Compound	Symmetry	System	Method	Remark	Result
4H-silicon carbide	-	defect pair of a substitutional aluminum impurity at the silicon site and a substitutional magnesium impurity at the silicon site (Al_Si–Mg_Si), 4H host, -1 charge state, spin-1 center at hexagonal and quasi-cubic Si sites, symmetry close to Cs	r2SCAN on HSE06 geometries	-	net spin on all the Al atoms 0.01 electrons; net spin on all the C atoms 1.84 electrons; net spin on all the Mg atoms 0.11 electrons; net spin on all the Si atoms 0.04 electrons
wurtzite AlN	P63mc	Zr on Al's site next to interstitial H, charge +1, spin 1/2, about Cs symmetry	PBEsol on HSE06 geometries	this charge is never the stable one	net spin on all the Al atoms 0.09 electrons; net spin on all the H atoms 0.44 electrons; net spin on all the N atoms 0.45 electrons; net spin on all the Zr atoms 0.03 electrons
monoclinic gallium oxide	-	defect pair of a substitutional aluminum impurity at the gallium site and a substitutional lithium impurity at the gallium site (Al_Ga–Li_Ga), charge 0, spin 1, on the Ga site with 4 O at a mean 1.84 Å and the Ga site with 6 O at a mean 2.00 Å, about C1 symmetry	PBEsol on HSE06 geometries	-	net spin on all the Al atoms -0.01 electrons; net spin on all the Ga atoms -0.03 electrons; net spin on all the Li atoms -0.01 electrons; net spin on all the O atoms 2.04 electrons
theta-Al2O3	C2/m	F on O's site next to F on O's site, charge +1, spin 1/2, on the O site with 3 Al at a mean 1.83 Å and the O site with 3 Al at a mean 1.79 Å, about C1 symmetry	r2SCAN on HSE06 geometries	this charge is never the stable one	net spin on all the Al atoms 0.60 electrons; net spin on all the F atoms 0.17 electrons; net spin on all the O atoms 0.23 electrons
baddeleyite (zirconia)	-	defect pair of a substitutional aluminum impurity at the zirconium site and a substitutional chlorine impurity at the oxygen site (Al_Zr–Cl_O), +1 charge state, spin-1/2, at the O site with 3 Zr neighbors at an average distance of 2.09 Å, near-C1 symmetry	DD-PBE0 on HSE06 geometries	this charge is never the stable one	net spin on all the Al atoms 0.00 electrons; net spin on all the Cl atoms 0.06 electrons; net spin on all the O atoms 0.98 electrons; net spin on all the Zr atoms -0.03 electrons
diamond (carbon)	-	defect pair of a substitutional aluminum impurity and a single vacancy (Al_C–V_C), q = 0, S = 1/2, approximate Cs symmetry	PBEsol on HSE06 geometries	-	net spin on all the Al atoms 0.03 electrons; net spin on all the C atoms 0.97 electrons